- Al3Sc (Pm-3m, #221), randomly distributed H interstitials, 2.9 per 100 lattice sites, begun on the site that a learned potential chose: LDA on PBEsol geometries (remark: the interstitials may not be on their most stable site) energy difference per interstitial, starting on the DFT-searched site instead of the original site -0.07 eV